First-principles data

crystal & theory & remark & differential formation energy per atom of monolayer 1, unstrained bulk metal reference (wetting if negative) [eV] & layer 2 addition energy per atom, relative to the equilibrium bulk metal [eV] & layer 3 addition energy per atom, relative to the equilibrium bulk metal [eV] & formation energy of the first monolayer per unit area, from the bulk metal and the bare substrate [J m-2] & per-atom atomization energy of the first adsorbed monolayer, to free atoms and the bare substrate [eV] & energy of the substrate-capped first monolayer relative to the uncapped overlayer, per film atom [eV] \\
\hline
coherently strained Os on Pt(110) & rev-vdW-DF2 & the same calculation in r2SCAN+rVV10 missed its lab check on wetting & 1.19 & 0.10 & 0.22 & 1.72 & 7.52 & -0.66 \\
pseudomorphic Os on Al(111) & r²SCAN+rVV10 & this method missed its lab check on wetting & 0.84 & 0.31 & -0.16 & 1.95 & 7.72 & -1.19 \\